Simulation summary

LaSb4Sc4Y3 in I4mm, No. 107 by LDA (remark: doubtful: it includes the strain energy of another functional's geometry) => ΔE_mix vs. P4/nmm YScSb and P4/nmm LaScSb 17.05 meV atom⁻¹